Calculated properties

Task: estimate the r2SCAN+rVV10 result for glassy zinc gallium magnesium oxide (Ga/(Zn+Ga+Mg) = 0.24, Mg/(Zn+Ga+Mg) = 0.18) (remark: a learned potential made the glass).
Answer: specific heat capacity in the harmonic approximation at 500 K 0.622 J/g·K and specific heat capacity in the harmonic approximation at 600 K 0.641 J/g·K

Task: estimate the r2SCAN+rVV10 result for glassy hafnium scandium oxide (Sc/(Hf+Sc) = 0.49) (remark: a learned potential made the glass).
Answer: specific heat capacity in the harmonic approximation at 500 K 0.436 J/g·K and specific heat capacity in the harmonic approximation at 600 K 0.450 J/g·K

Task: estimate the r2SCAN+rVV10 result for glassy tin zinc aluminum gallium oxide (Zn/(Sn+Zn+Al+Ga) = 0.29, Al/(Sn+Zn+Al+Ga) = 0.18, Ga/(Sn+Zn+Al+Ga) = 0.13) (remark: a learned potential made the glass).
Answer: specific heat capacity in the harmonic approximation at 500 K 0.536 J/g·K and specific heat capacity in the harmonic approximation at 600 K 0.555 J/g·K

Q: What does r2SCAN+rVV10 give for amorphous Sn76Mg18Ga6 oxide (remark: a learned potential made the glass)?
A: The specific heat capacity in the harmonic approximation at 500 K is 0.486 J/g·K and the specific heat capacity in the harmonic approximation at 600 K is 0.503 J/g·K.

Task: estimate the r2SCAN+rVV10 result for amorphous Zr76Ba17Ti7 oxide (remark: a learned potential made the glass).
Answer: specific heat capacity in the harmonic approximation at 100 K 0.181 J/g·K, specific heat capacity in the harmonic approximation at 150 K 0.275 J/g·K, specific heat capacity in the harmonic approximation at 200 K 0.346 J/g·K, specific heat capacity in the harmonic approximation at 250 K 0.398 J/g·K, specific heat capacity in the harmonic approximation at 300 K 0.436 J/g·K and specific heat capacity in the harmonic approximation at 400 K 0.482 J/g·K

Task: estimate the r2SCAN+rVV10 result for amorphous Hf50La34Al16 oxynitride with 21% N (remark: a learned potential made the glass).
Answer: specific heat capacity in the harmonic approximation at 500 K 0.350 J/g·K and specific heat capacity in the harmonic approximation at 600 K 0.361 J/g·K

Q: What does r2SCAN+rVV10 give for glassy Si–C–N–O (11 at.% Si, 69 at.% C, 13 at.% N and 7 at.% O, 3.003 g/cm3) (remark: a learned potential made the glass; the glass is under strong stress; the alloy has partly unmixed)?
A: The specific heat capacity in the harmonic approximation at 500 K is 1.12 J/g·K and the specific heat capacity in the harmonic approximation at 600 K is 1.26 J/g·K.

Task: estimate the r2SCAN+rVV10 result for glassy Si-Ge-O (cation ratio Si:Ge = 87:13) (remark: a learned potential made the glass; the cells have voids).
Answer: specific heat capacity in the harmonic approximation at 100 K 0.251 J/g·K, specific heat capacity in the harmonic approximation at 150 K 0.390 J/g·K, specific heat capacity in the harmonic approximation at 200 K 0.505 J/g·K, specific heat capacity in the harmonic approximation at 250 K 0.602 J/g·K, specific heat capacity in the harmonic approximation at 300 K 0.684 J/g·K and specific heat capacity in the harmonic approximation at 400 K 0.810 J/g·K

Task: estimate the r2SCAN+rVV10 result for glassy hafnium silicon yttrium oxide (Si/(Hf+Si+Y) = 0.23, Y/(Hf+Si+Y) = 0.18) (remark: a learned potential made the glass).
Answer: specific heat capacity in the harmonic approximation at 100 K 0.137 J/g·K, specific heat capacity in the harmonic approximation at 150 K 0.205 J/g·K, specific heat capacity in the harmonic approximation at 200 K 0.259 J/g·K, specific heat capacity in the harmonic approximation at 250 K 0.301 J/g·K, specific heat capacity in the harmonic approximation at 300 K 0.332 J/g·K and specific heat capacity in the harmonic approximation at 400 K 0.374 J/g·K

Task: estimate the r2SCAN+rVV10 result for amorphous Ta66Bi14La12Zr8 oxide (remark: a learned potential made the glass).
Answer: specific heat capacity in the harmonic approximation at 100 K 0.134 J/g·K, specific heat capacity in the harmonic approximation at 150 K 0.191 J/g·K, specific heat capacity in the harmonic approximation at 200 K 0.235 J/g·K, specific heat capacity in the harmonic approximation at 250 K 0.268 J/g·K, specific heat capacity in the harmonic approximation at 300 K 0.292 J/g·K and specific heat capacity in the harmonic approximation at 400 K 0.324 J/g·K

Q: What does r2SCAN+rVV10 give for glassy hafnium zirconium aluminum oxide (Zr/(Hf+Zr+Al) = 0.35, Al/(Hf+Zr+Al) = 0.25) (remark: a learned potential made the glass)?
A: The specific heat capacity in the harmonic approximation at 100 K is 0.143 J/g·K, the specific heat capacity in the harmonic approximation at 150 K is 0.223 J/g·K, the specific heat capacity in the harmonic approximation at 200 K is 0.288 J/g·K, the specific heat capacity in the harmonic approximation at 250 K is 0.338 J/g·K, the specific heat capacity in the harmonic approximation at 300 K is 0.375 J/g·K and the specific heat capacity in the harmonic approximation at 400 K is 0.423 J/g·K.

Task: estimate the r2SCAN result for melt-quenched amorphous Fe–Co–Zr (53 at.% Fe, 34 at.% Co and 13 at.% Zr) (remark: a learned potential made the glass; some cells are partly ordered).
Answer: specific heat capacity in the harmonic approximation at 500 K 0.395 J/g·K and specific heat capacity in the harmonic approximation at 600 K 0.398 J/g·K

Task: estimate the r2SCAN+rVV10 result for glassy indium aluminum zirconium oxide (Al/(In+Al+Zr) = 0.3, Zr/(In+Al+Zr) = 0.13) (remark: a learned potential made the glass).
Answer: specific heat capacity in the harmonic approximation at 100 K 0.177 J/g·K, specific heat capacity in the harmonic approximation at 150 K 0.267 J/g·K, specific heat capacity in the harmonic approximation at 200 K 0.339 J/g·K, specific heat capacity in the harmonic approximation at 250 K 0.393 J/g·K, specific heat capacity in the harmonic approximation at 300 K 0.433 J/g·K and specific heat capacity in the harmonic approximation at 400 K 0.485 J/g·K

Task: estimate the r2SCAN+rVV10 result for amorphous Zn76In24 oxide (remark: a learned potential made the glass).
Answer: specific heat capacity in the harmonic approximation at 100 K 0.213 J/g·K, specific heat capacity in the harmonic approximation at 150 K 0.302 J/g·K, specific heat capacity in the harmonic approximation at 200 K 0.368 J/g·K, specific heat capacity in the harmonic approximation at 250 K 0.416 J/g·K, specific heat capacity in the harmonic approximation at 300 K 0.449 J/g·K and specific heat capacity in the harmonic approximation at 400 K 0.489 J/g·K

Task: estimate the r2SCAN+rVV10 result for glassy zirconium tantalum lanthanum oxide (Ta/(Zr+Ta+La) = 0.2, La/(Zr+Ta+La) = 0.17) (remark: a learned potential made the glass).
Answer: specific heat capacity in the harmonic approximation at 500 K 0.452 J/g·K and specific heat capacity in the harmonic approximation at 600 K 0.466 J/g·K

Q: What does r2SCAN+rVV10 give for glassy silicon boron oxide (B/(Si+B) = 0.4) (remark: a learned potential made the glass)?
A: The specific heat capacity in the harmonic approximation at 100 K is 0.290 J/g·K, the specific heat capacity in the harmonic approximation at 150 K is 0.438 J/g·K, the specific heat capacity in the harmonic approximation at 200 K is 0.568 J/g·K, the specific heat capacity in the harmonic approximation at 250 K is 0.681 J/g·K, the specific heat capacity in the harmonic approximation at 300 K is 0.778 J/g·K and the specific heat capacity in the harmonic approximation at 400 K is 0.934 J/g·K.

Task: estimate the r2SCAN result for amorphous Cu61Si39 (remark: a learned potential made the glass; some cells are partly ordered).
Answer: specific heat capacity in the harmonic approximation at 100 K 0.279 J/g·K, specific heat capacity in the harmonic approximation at 150 K 0.366 J/g·K, specific heat capacity in the harmonic approximation at 200 K 0.413 J/g·K, specific heat capacity in the harmonic approximation at 250 K 0.440 J/g·K, specific heat capacity in the harmonic approximation at 300 K 0.457 J/g·K and specific heat capacity in the harmonic approximation at 400 K 0.475 J/g·K

Task: estimate the r2SCAN result for glassy Ta–Hf–N (60 at.% Ta, 35 at.% Hf and 5 at.% N) (remark: a learned potential made the glass; some cells are partly ordered).
Answer: specific heat capacity in the harmonic approximation at 500 K 0.143 J/g·K and specific heat capacity in the harmonic approximation at 600 K 0.143 J/g·K

Q: What does r2SCAN give for amorphous W59Cu41 (remark: a learned potential made the glass)?
A: The specific heat capacity in the harmonic approximation at 500 K is 0.182 J/g·K and the specific heat capacity in the harmonic approximation at 600 K is 0.183 J/g·K.

Q: What does r2SCAN+rVV10 give for glassy silicon lanthanum zirconium oxide (La/(Si+La+Zr) = 0.25, Zr/(Si+La+Zr) = 0.06) (remark: a learned potential made the glass)?
A: The specific heat capacity in the harmonic approximation at 500 K is 0.658 J/g·K and the specific heat capacity in the harmonic approximation at 600 K is 0.694 J/g·K.

Task: estimate the r2SCAN+rVV10 result for amorphous Si79Ca21 oxynitride with 18% N (remark: a learned potential made the glass).
Answer: specific heat capacity in the harmonic approximation at 500 K 0.936 J/g·K and specific heat capacity in the harmonic approximation at 600 K 0.994 J/g·K

Task: estimate the r2SCAN+rVV10 result for glassy tin zinc gallium oxide (Zn/(Sn+Zn+Ga) = 0.36, Ga/(Sn+Zn+Ga) = 0.26) (remark: a learned potential made the glass).
Answer: specific heat capacity in the harmonic approximation at 100 K 0.189 J/g·K, specific heat capacity in the harmonic approximation at 150 K 0.276 J/g·K, specific heat capacity in the harmonic approximation at 200 K 0.344 J/g·K, specific heat capacity in the harmonic approximation at 250 K 0.395 J/g·K, specific heat capacity in the harmonic approximation at 300 K 0.432 J/g·K and specific heat capacity in the harmonic approximation at 400 K 0.479 J/g·K

Q: What does r2SCAN+rVV10 give for glassy Ag–Te (11 at.% Ag and 89 at.% Te) (remark: a learned potential made the glass)?
A: The specific heat capacity in the harmonic approximation at 100 K is 0.173 J/g·K, the specific heat capacity in the harmonic approximation at 150 K is 0.186 J/g·K, the specific heat capacity in the harmonic approximation at 200 K is 0.192 J/g·K, the specific heat capacity in the harmonic approximation at 250 K is 0.194 J/g·K, the specific heat capacity in the harmonic approximation at 300 K is 0.196 J/g·K and the specific heat capacity in the harmonic approximation at 400 K is 0.197 J/g·K.

Q: What does r2SCAN+rVV10 give for glassy In–As–Se (16 at.% In, 7 at.% As and 77 at.% Se) (remark: a learned potential made the glass)?
A: The specific heat capacity in the harmonic approximation at 100 K is 0.218 J/g·K, the specific heat capacity in the harmonic approximation at 150 K is 0.253 J/g·K, the specific heat capacity in the harmonic approximation at 200 K is 0.270 J/g·K, the specific heat capacity in the harmonic approximation at 250 K is 0.278 J/g·K, the specific heat capacity in the harmonic approximation at 300 K is 0.283 J/g·K and the specific heat capacity in the harmonic approximation at 400 K is 0.289 J/g·K.

Q: What does r2SCAN give for glassy Mo–W–B–N (37 at.% Mo, 13 at.% W, 40 at.% B and 10 at.% N) (remark: a learned potential made the glass)?
A: The specific heat capacity in the harmonic approximation at 100 K is 0.130 J/g·K, the specific heat capacity in the harmonic approximation at 150 K is 0.188 J/g·K, the specific heat capacity in the harmonic approximation at 200 K is 0.231 J/g·K, the specific heat capacity in the harmonic approximation at 250 K is 0.265 J/g·K, the specific heat capacity in the harmonic approximation at 300 K is 0.289 J/g·K and the specific heat capacity in the harmonic approximation at 400 K is 0.321 J/g·K.

Task: estimate the r2SCAN result for melt-quenched amorphous Fe–Al–B (65 at.% Fe, 20 at.% Al and 15 at.% B) (remark: a learned potential made the glass).
Answer: specific heat capacity in the harmonic approximation at 100 K 0.242 J/g·K, specific heat capacity in the harmonic approximation at 150 K 0.355 J/g·K, specific heat capacity in the harmonic approximation at 200 K 0.425 J/g·K, specific heat capacity in the harmonic approximation at 250 K 0.468 J/g·K, specific heat capacity in the harmonic approximation at 300 K 0.496 J/g·K and specific heat capacity in the harmonic approximation at 400 K 0.528 J/g·K

Task: estimate the r2SCAN+rVV10 result for glassy silicon phosphorus aluminum oxide (P/(Si+P+Al) = 0.23, Al/(Si+P+Al) = 0.22) (remark: a learned potential made the glass).
Answer: specific heat capacity in the harmonic approximation at 100 K 0.266 J/g·K, specific heat capacity in the harmonic approximation at 150 K 0.415 J/g·K, specific heat capacity in the harmonic approximation at 200 K 0.542 J/g·K, specific heat capacity in the harmonic approximation at 250 K 0.649 J/g·K, specific heat capacity in the harmonic approximation at 300 K 0.739 J/g·K and specific heat capacity in the harmonic approximation at 400 K 0.875 J/g·K

Q: What does r2SCAN+rVV10 give for glassy SiLaAlON (25.1 at.% Si, 10 at.% La, 6.7 at.% Al, 23.8 at.% O and 34.3 at.% N) (remark: a learned potential made the glass)?
A: The specific heat capacity in the harmonic approximation at 100 K is 0.175 J/g·K, the specific heat capacity in the harmonic approximation at 150 K is 0.278 J/g·K, the specific heat capacity in the harmonic approximation at 200 K is 0.367 J/g·K, the specific heat capacity in the harmonic approximation at 250 K is 0.442 J/g·K, the specific heat capacity in the harmonic approximation at 300 K is 0.503 J/g·K and the specific heat capacity in the harmonic approximation at 400 K is 0.592 J/g·K.

Task: estimate the r2SCAN+rVV10 result for glassy SiO$_{2}$-Na$_{2}$O (32.5 mol% Na$_{2}$O, balance SiO$_{2}$) (remark: a learned potential made the glass).
Answer: specific heat capacity in the harmonic approximation at 500 K 1.03 J/g·K and specific heat capacity in the harmonic approximation at 600 K 1.08 J/g·K

Task: estimate the r2SCAN+rVV10 result for glassy Sn-Zn-In-O (cation ratio Sn:Zn:In = 63:26:11) (remark: a learned potential made the glass).
Answer: specific heat capacity in the harmonic approximation at 500 K 0.458 J/g·K and specific heat capacity in the harmonic approximation at 600 K 0.472 J/g·K

Task: estimate the r2SCAN+rVV10 result for amorphous Hf48Y20Al17La15 oxide (remark: a learned potential made the glass).
Answer: specific heat capacity in the harmonic approximation at 500 K 0.391 J/g·K and specific heat capacity in the harmonic approximation at 600 K 0.403 J/g·K

Task: estimate the r2SCAN+rVV10 result for amorphous Si54Li30Al16 oxide (remark: a learned potential made the glass).
Answer: specific heat capacity in the harmonic approximation at 500 K 1.10 J/g·K and specific heat capacity in the harmonic approximation at 600 K 1.17 J/g·K